Within N12, Ir3 La1 Zn2 (space group No. 191) is found to have a density of electronic states g(E) within roughly 0.4 eV on either side of the Fermi level of 0.859 states/eV per atom.

A V_Cr^{×} center in Al6 Cr1 Hf1 (space group No. 123) (32-atom supercell) was studied in MS-PBEl, where its density of electronic states g(E) within roughly 0.4 eV on either side of the Fermi level equals 0.321 states/eV per atom, its degree of spin polarisation around EF equals -17.61 %, its net spin magnetisation per cell equals 5.394 Bohr magnetons and its highest spin moment of any atom equals 2.563 Bohr magnetons.

An Ag_Cu center (site 3 of 5) in Cu5 Pt7 (space group No. 99) (Ag doping level: 10%) was studied in OFR2, where its density of electronic states g(E) within roughly 0.4 eV on either side of the Fermi level equals 1.021 states/eV per atom.

Within SOGGA, a Zn_Sb^{×} center (5-fold site) in Sb3 Ti2 Zn1 (space group No. 115) (24-atom supercell) is found to have a density of electronic states g(E) within roughly 0.4 eV on either side of the Fermi level of 0.706 states/eV per atom.

Within optB88-vdW, a Sn_Se center (site 4 of 4) in 6R-tantalum(IV) selenide (Sn doping level: 25%) is found to have a density of electronic states g(E) within roughly 0.4 eV on either side of the Fermi level of 0.484 states/eV per atom.

Within DFT-PBEsol, a V_Cu^{×} center (site 1 of 2) in Cu3 Sb1 Te4 (space group No. 121) (40-atom supercell) is found to have a density of electronic states g(E) within roughly 0.4 eV on either side of the Fermi level of 0.431 states/eV per atom.

Pb substituting for Si in LaV2Si2C (space group P4/mmm) (1 in 8) was studied in OFR2, where its density of electronic states g(E) within roughly 0.4 eV on either side of the Fermi level equals 0.665 states/eV per atom.

Within r²SCAN+rVV10, a V_C^{×} center in C1 Fe1 Y1 (space group No. 131) (24-atom supercell) is found to have a density of electronic states g(E) within roughly 0.4 eV on either side of the Fermi level of 0.559 states/eV per atom, a degree of spin polarisation around EF of -43.45 %, a net spin magnetisation per cell of 14.51 Bohr magnetons and a highest spin moment of any atom of 2.751 Bohr magnetons.

Within DFT-PBEsol, a Ga_Ti center in α-titanium (space group No. 194) (Ga doping level: 3.12%) is found to have a density of electronic states g(E) within roughly 0.4 eV on either side of the Fermi level of 1.245 states/eV per atom.

Within SCAN, a neutral Ir vacancy in CaIr2SiGe (space group I4mm) (25-atom cell) is found to have a density of electronic states g(E) within roughly 0.4 eV on either side of the Fermi level of 0.317 states/eV per atom.

A Cu_Al^{×} center (site 2 of 3) in Al4 Cu2 Ir1 Ni1 (space group No. 35) (32-atom supercell) was studied in DFT-PBEsol, where its density of electronic states g(E) within roughly 0.4 eV on either side of the Fermi level equals 0.235 states/eV per atom.

A neutral N interstitial in Ba2GaBi5 (space group I4mm) (32-atom cell) was studied in hybrid DFT (HSE06), where its density of electronic states g(E) within roughly 0.4 eV on either side of the Fermi level equals 0.388 states/eV per atom.

An Au_Rh^{×} center in Au1 In3 Rh2 Y3 (space group No. 157) (27-atom supercell) was studied in SCAN+rVV10, where its density of electronic states g(E) within roughly 0.4 eV on either side of the Fermi level equals 0.587 states/eV per atom.

A P_S center (5-fold site) in In3 S4 (space group No. 2) (1/20 substitution) was studied in hybrid DFT (HSE06) (remark: doubtful: the cells may differ in a second way, such as a distortion that only some of them made, so their differences needn't come from the stated change), where its density of electronic states g(E) within roughly 0.4 eV on either side of the Fermi level equals 0.078 states/eV per atom.

Within DFT-PBEsol, PtAg4 (space group I4/m) is found to have a density of electronic states g(E) within roughly 0.4 eV on either side of the Fermi level of 0.291 states/eV per atom.

Y2PtSi3 (space group Fmmm) was studied in OFR2, where its density of electronic states g(E) within roughly 0.4 eV on either side of the Fermi level equals 0.350 states/eV per atom.

A Na_Nb center in N5 Nb4 (space group No. 87) (1/16 substitution) was studied in hybrid DFT (HSE06), where its density of electronic states g(E) within roughly 0.4 eV on either side of the Fermi level equals 0.113 states/eV per atom.

HfZr3Ta2N6 (space group Cm) was studied in r²SCAN+rVV10, where its density of electronic states g(E) within roughly 0.4 eV on either side of the Fermi level equals 0.329 states/eV per atom.

Within hybrid DFT (HSE06), a Sn_Sb center in cuprous hexafluoroantimonate (CuSbF6) (space group No. 225) (1/4 substitution) is found to have a density of electronic states g(E) within roughly 0.4 eV on either side of the Fermi level of 0.101 states/eV per atom, a degree of spin polarisation around EF of -95.11 %, a net spin magnetisation per cell of 1 Bohr magnetons and a highest spin moment of any atom of 0.368 Bohr magnetons.

A neutral Ir-on-Ag antisite in Ba2IrAgC (space group P4/mmm) (30-atom cell) was studied in r²SCAN+rVV10, where its density of electronic states g(E) within roughly 0.4 eV on either side of the Fermi level equals 0.364 states/eV per atom.

A W_Hf center in Al2 Ca1 Cu4 Hf1 (space group No. 187) (1/4 substitution) was studied in AM05, where its density of electronic states g(E) within roughly 0.4 eV on either side of the Fermi level equals 0.416 states/eV per atom.

A Pb_Ga center (site 2 of 3) in Ga4 Ir1 La2 Pt3 (space group No. 21) (1/12 substitution) was studied in DFT-PBEsol, where its density of electronic states g(E) within roughly 0.4 eV on either side of the Fermi level equals 0.539 states/eV per atom.

A Cd_Al center (5-fold site) in Al3 Ba1 Zn1 (space group No. 107) (1/15 substitution) was studied in DFT (r2SCAN), where its density of electronic states g(E) within roughly 0.4 eV on either side of the Fermi level equals 0.359 states/eV per atom.

An O_i^{×} center in Pt14 V1 Zn1 (space group No. 123) (32-atom supercell) was studied in TASK, where its density of electronic states g(E) within roughly 0.4 eV on either side of the Fermi level equals 0.919 states/eV per atom.